chromium trifluoride (R$\bar{3}$c) | r²SCAN+U | max. atomic moment 2.41 Bohr magnetons | spontaneous magnetization 0.00 T | energy gain of the FM state over the most stable alternative spin configuration -20 meV per magnetic atom; vs lab value: CrF3 (rhombohedral VF3 type, R-3c): ordered moment 3 μB (for Cr, neutron diffraction)
barium cobalt niobium nitride (BaCo$_{2}$NbN$_{3}$) (Cc) | r²SCAN | max. atomic moment 1.74 Bohr magnetons | spontaneous magnetization 0.00 T | energy gain of the FM state over the most stable alternative spin configuration -27 meV per magnetic atom
Co2Ni4B (P2/c) | r²SCAN | D$_{calc}$ 8.68 g/cm³ | formation energy ΔE$_{cp}$ relative to the most competing phases 75 meV per atom | atomization energy per atom 4.97 eV/atom | DOS at the Fermi level 0.77 per eV per atom
BiSbSe$_{4}$ (C2/m) | r²SCAN+rVV10 | D$_{calc}$ 6.52 g/cm³ | atomization energy per atom 2.96 eV/atom